Computed values

trigonal As7 Rh12 Y2 (space group P-3, No. 147)
functional: r2SCAN
mean atoms-in-molecules (AIM) basin volume for Y: 14.6 Å³
mean atoms-in-molecules (AIM) basin volume for Rh: 16.4 Å³
mean atoms-in-molecules (AIM) basin volume for As: 14.9 Å³

cubic Ag1 Pd2 Sn1 (space group Fm-3m, No. 225)
functional: r2SCAN
theoretical band gap with SOC: 0.00 eV

SrFe2PN (space group Cmcm)
functional: r2SCAN
shear modulus μ: 81.1 GPa
elastic modulus: 195 GPa
Poisson ratio (ν): 0.20
crystal density: 5.60 g cm⁻³
hydrostatic bulk modulus: 107 GPa
universal anisotropy: 0.31

triclinic C5H9NO6S (space group P-1, No. 2)
functional: r²SCAN+rVV10
theoretical smallest direct band-gap energy E_g,dir: 3.56 eV

orthorhombic C3 Ta1 Zr2 (space group Pnma, No. 62)
functional: r2SCAN
DOS at E_F with SOC: 0.23 per eV per atom
spin-orbit-corrected cohesive energy E_coh: 7.84 eV/atom

triclinic C9H10N4O (space group P-1, No. 2)
functional: r²SCAN+rVV10
average electron effective mass: 4.20 m0

trigonal Al1 La1 O8 V2 (space group P-3m1, No. 164)
functional: r2SCAN
absolute value of the nuclear quadrupole coupling constant of aluminum: 2.16 MHz
highest nuclear quadrupole resonance frequency of aluminum: 0.649 MHz
principal component of the electric field gradient at the vanadium site: 2.63 ×10²¹ V/m²
asymmetry parameter η of the V EFG tensor: 0.00
absolute value of the nuclear quadrupole coupling constant of vanadium: 3.30 MHz
highest nuclear quadrupole resonance frequency of vanadium: 0.708 MHz

triclinic Al3 Mg8 (space group P-1, No. 2)
functional: r2SCAN
free-carrier plasma frequency: 4.96 eV
root-mean-square Fermi velocity: 7.55 ×10⁵ m/s
ρ_0λ product: 16.2 ×10⁻¹⁶ Ω m²
minimum plasma frequency: 4.71 eV
maximum plasma frequency: 5.24 eV
resistivity–mean free path product along the best axis: 14.8 ×10⁻¹⁶ Ω m²

monoclinic Eu1 O14 P5 (space group P21/c, No. 14)
functional: r2SCAN
mean net atomic charge of Eu from Bader analysis: 2.36 e
mean net atomic charge of P from Bader analysis: 3.88 e
mean net atomic charge of O from Bader analysis: -1.56 e

orthorhombic Ba3 Cu1 Pt2 (space group Pnma, No. 62)
functional: r2SCAN
mean net atomic charge of Ba from Bader analysis: 1.15 e
mean net atomic charge of Pt from Bader analysis: -1.56 e
mean net atomic charge of Cu from Bader analysis: -0.31 e

rhombohedral Ir3 Sc2 Si1 (space group R-3m, No. 166)
functional: r2SCAN
unscreened free-electron (Drude) plasma energy: 4.06 eV
minimum unscreened ħω_p over polarizations: 3.40 eV
lowest plasmon energy: 19.32 eV
quasi-static Q_LSPR (−ε_1/ε_2) at 633 nm: 0.03
solar absorptance of an opaque sample: 40 %
luminous transmittance T_lum for a 10 nm thin film: 19 %

RbNaS (space group P4/nmm)
functional: r²SCAN+rVV10 shifted to the HSE06 gap
zero-frequency electronic refractive index: 1.86
electronic contribution to the dielectric constant: 3.44
index of refraction n for 589 nm light: 1.92
birefringence Δn at long wavelengths: 0.025
Δn(589 nm): 0.029
reciprocal dispersive power: 17